Simulation summary

At the SCAN+rVV10 level, InGa4AlAs3N3 (space group P1) (remark: doubtful: it includes the strain energy of another functional's geometry) shows an enthalpy of mixing ΔH_mix from the P3 end members InGa4AlN6 and InGa4AlAs6 of 205.7 meV/atom.